When a surface O atom (bonded to 3 Hf, and to Hf of the adsorbate; 1.2 Å below the adsorbate-free surface's top heavy atom) beside intact adsorbed Hf(OiPr)4 on hydroxylated monoclinic HfO2(-111) surface (2.3 terminal OH/nm², 2.3 bridging OH/nm²) (coverage 0.57 per nm²) is calculated with r2SCAN on r2SCAN+rVV10 geometries, the Bader charge on O in the ground state is -1.35 e and the Q_Bader of O (final state, incl. core-hole charge) is -0.82 e. We ran r2SCAN on r2SCAN+rVV10 geometries on a surface O atom (bonded to H and Si, and to W of the adsorbate; 0.1 Å above the adsorbate-free surface's top heavy atom) beside the adsorbed product of the step W(CO)6 → W(CO)5* + CO on (101) surface of α-cristobalite SiO2 with a single-silanol density of 4.9 nm⁻² (coverage 0.61 per nm²) (remark: the product may have lower forms) and found that its Bader charge on O in the ground state is -1.49 e and its Q_Bader of O (final state, incl. core-hole charge) is -0.91 e. We ran r2SCAN on r2SCAN+rVV10 geometries on a surface O atom (bonded to O and 3 La; 1.4 Å below the adsorbate-free surface's top heavy atom) beside reacted ClF3 (split into ClF (on La) and 2 × F (on La)) on clean (0001) surface of hexagonal La2O3 (coverage 0.83 per nm²) (remark: other products may be lower) and found that its Bader charge on O in the ground state is -0.76 e. When an iridium interstitial (Ir_i) in α-aluminum oxide (space group R-3c) (charge +1, atom: O with 4 Al at 1.85 to 2.40 Å and 1 Ir at 2.01 Å, 2.0 Å from the defect) is calculated with DFT (r2SCAN), the ground-state Bader charge of O is -1.47 e and the Bader charge difference Δq of O (defective minus pristine crystal) is 0.20 e. We ran r2SCAN on r2SCAN+rVV10 geometries on an O atom (in C12H10Co2O6; bonded to C, and to Zr of the surface; O-C 1.15 Å, O-surface Zr 2.55 Å) of reacted dicobalt hexacarbonyl tert-butylacetylene (rearranged) on bare m-ZrO2(-111) surface (coverage 0.75 per nm²) (remark: other products may be lower) and found that its Bader charge on O in the ground state is -1.21 e.